Computed values

crystal & space group & method & spectral reflectance R(λ) at 450 nm [%] & spectral reflectance R(λ) at 550 nm [%] & spectral reflectance R(λ) at 633 nm [%] & spectral reflectance R(λ) at 650 nm [%] \\
\hline
CuPtSb & Cmce, orthorhombic & r2SCAN & 54 & 61 & 65 & 65 \\